Simulation summary

Hf0.75Zr0.25O2:Sc (Pca2₁, 12.5% cation-site substitution, 3.12% of O sites vacant for charge balance), stress-free, one quasi-random Hf21Zr7Sc4O62 cell, single domain, axis 1 the long one and 3 along the polarization as counted from fluorite by DFT (PBEsol) (remark: not checked against measurements) → elastic constant C11 334 GPa, elastic constant C22 383 GPa, elastic constant C33 394 GPa, elastic constant C23 131 GPa, elastic constant C13 111 GPa, elastic constant C12 139 GPa
wurtzite Zn0.67Mg0.33O with Na on 8.33% of the cation sites and compensating vacancies on 4.17% of the O sites, stress-free, one quasi-random Zn28Mg16Na4O46 cell, single domain by DFT (r2SCAN) (remark: not checked against measurements) → elastic constant C11 167 GPa, elastic constant C12 96 GPa, elastic constant C13 84 GPa, elastic constant C33 153 GPa, elastic constant C44 37 GPa
polar orthorhombic (Pca21) Hf0.5Zr0.5O2 with Zn on 6.25% of the cation sites and W on 6.25% of the cation sites, stress-free, one quasi-random Hf14Zr14Zn2W2O64 cell, single domain, axis 1 the long one and 3 along the polarization as counted from fluorite by DFT (PBEsol) (remark: not checked against measurements) → elastic constant C11 331 GPa, elastic constant C22 361 GPa, elastic constant C33 356 GPa, elastic constant C23 123 GPa, elastic constant C13 102 GPa, elastic constant C12 131 GPa
w-ZnS:Ca with Ca at 25% of cation sites, stress-free, one quasi-random Zn36Ca12S48 cell, single domain by DFT (r2SCAN) (remark: not checked against measurements) → elastic constant C11 71 GPa, elastic constant C12 36 GPa, elastic constant C13 37 GPa, elastic constant C33 74 GPa, elastic constant C44 19 GPa